{"compound": "HfZrO4", "space_group": "Pc", "system": "Sc(Hf)-Sr(Hf) associate, polar orthorhombic phase, Hf and Zr in alternate (001) planes, charge 0, spin 1/2, about C1 symmetry, nucleus: Zr with 7 O at 2.02 to 2.32 Å, 2.12 Å from the atom with the most spin", "method": "DD-PBE0 on HSE06 geometries", "remark": "a lower, rearranged state exists; the isotropic part lacks core polarization", "⁹¹Zr dipolar hyperfine term T (A∥ = a_iso + 2T) [MHz]": 0.85}
{"compound": "monoclinic ZrO2", "space_group": "P21/c", "system": "Sc on Zr's site next to interstitial H, charge +1, spin 1/2, about C1 symmetry, nucleus: Zr with 7 O at 2.02 to 2.29 Å, 2.18 Å from the atom with the most spin", "method": "DD-PBE0 on HSE06 geometries", "remark": "a lower, rearranged state exists; the isotropic part lacks core polarization", "⁹¹Zr dipolar hyperfine term T (A∥ = a_iso + 2T) [MHz]": 0.48}